| formula | symmetry | theory | result |
|---|---|---|---|
| FrKTl2Cl8 | I-4 | r2SCAN+rVV10 | m*$_{DOS}$ (electrons) 0.78 mₑ; CB effective density of states at 300 K 1.7e+19 cm⁻³; energy separation to the next conduction band 0.58 eV; m$_{h}$ 12 mₑ; effective hole mass for density of states calculations 19 mₑ; VB effective density of states at 300 K 2.1e+21 cm⁻³ |
| Rb$_{2}$MgPa$_{2}$Se$_{6}$ | C2/m | r2SCAN+rVV10 | m*$_{DOS}$ (electrons) 6.1 mₑ; CB effective density of states at 300 K 3.8e+20 cm⁻³; gap to the next-higher conduction band in the same spin channel 0.06 eV; effective hole mass for density of states calculations 18 mₑ; VB effective density of states at 300 K 1.9e+21 cm⁻³; energy offset ΔE to the next same-spin valence band 0.08 eV |
| Mg2PoSe | I-42d | r2SCAN+rVV10 | m*$_{DOS}$ (electrons) 0.16 mₑ; CB effective density of states at 300 K 1.6e+18 cm⁻³; energy separation to the next conduction band 0.72 eV; m$_{h}$ 1.8 mₑ; effective hole mass for density of states calculations 2.3 mₑ; VB effective density of states at 300 K 9e+19 cm⁻³ |
| AlTaO$_{4}$ | I4$_{1}$/a | r²SCAN | m*$_{DOS}$ (electrons) 4.6 mₑ; CB effective density of states at 300 K 2.5e+20 cm⁻³; energy separation to the next conduction band 0.00 eV; m$_{h}$ 3.4 mₑ; effective hole mass for density of states calculations 5.5 mₑ; VB effective density of states at 300 K 3.2e+20 cm⁻³ |
| B2 Na2 O5 Zn1 | C2/c | r²SCAN | m*$_{DOS}$ (electrons) 0.52 mₑ; CB effective density of states at 300 K 9.5e+18 cm⁻³; energy separation to the next conduction band 1.81 eV; m$_{h}$ 3.7 mₑ; effective hole mass for density of states calculations 7.1 mₑ; VB effective density of states at 300 K 4.8e+20 cm⁻³ |
| Ge$_{4}$TeSe$_{3}$ | Pmn2$_{1}$ | r2SCAN+rVV10 | m*$_{DOS}$ (electrons) 0.75 mₑ; CB effective density of states at 300 K 1.6e+19 cm⁻³; energy separation to the next conduction band 0.00 eV; m$_{h}$ 0.18 mₑ; effective hole mass for density of states calculations 1.0 mₑ; VB effective density of states at 300 K 2.7e+19 cm⁻³ |
| MoP4O12 | C2/c | r2SCAN+U | m*$_{DOS}$ (electrons) 19 mₑ; CB effective density of states at 300 K 2.2e+21 cm⁻³; gap to the next-higher conduction band in the same spin channel 1.15 eV; effective hole mass for density of states calculations 20 mₑ; VB effective density of states at 300 K 2.3e+21 cm⁻³; energy offset ΔE to the next same-spin valence band 0.13 eV |
| C14H24FeKN8 | I4/m | r2SCAN+rVV10 | m*$_{DOS}$ (electrons) 14 mₑ; CB effective density of states at 300 K 1.3e+21 cm⁻³; gap to the next-higher conduction band in the same spin channel 3.23 eV; energy distance to the bottom of the conduction band of opposite spin 2.98 eV; effective hole mass for density of states calculations 20 mₑ; VB effective density of states at 300 K 2.3e+21 cm⁻³ |
| ZnInGaTe$_{4}$ | I$\bar{4}$ | r2SCAN+rVV10 | m*$_{DOS}$ (electrons) 0.74 mₑ; CB effective density of states at 300 K 1.6e+19 cm⁻³; energy separation to the next conduction band 0.07 eV; m$_{h}$ 0.48 mₑ; effective hole mass for density of states calculations 1.3 mₑ; VB effective density of states at 300 K 3.7e+19 cm⁻³ |
| RbClF$_{6}$ | R$\bar{3}$ | r²SCAN | m*$_{DOS}$ (electrons) 19 mₑ; CB effective density of states at 300 K 2.1e+21 cm⁻³; energy separation to the next conduction band 0.00 eV; m$_{h}$ 14 mₑ; effective hole mass for density of states calculations 18 mₑ; VB effective density of states at 300 K 2e+21 cm⁻³ |
| Bi4NbO8Br | Pbcn | r²SCAN | m*$_{DOS}$ (electrons) 0.69 mₑ; CB effective density of states at 300 K 1.5e+19 cm⁻³; energy separation to the next conduction band 0.00 eV; m$_{h}$ 4.7 mₑ; effective hole mass for density of states calculations 7.0 mₑ; VB effective density of states at 300 K 4.6e+20 cm⁻³ |
| BaTeCl$_{6}$ | C2/m | r2SCAN+rVV10 | m*$_{DOS}$ (electrons) 1.1 mₑ; CB effective density of states at 300 K 3e+19 cm⁻³; energy separation to the next conduction band 0.14 eV; m$_{h}$ 0.52 mₑ; effective hole mass for density of states calculations 0.81 mₑ; VB effective density of states at 300 K 1.8e+19 cm⁻³ |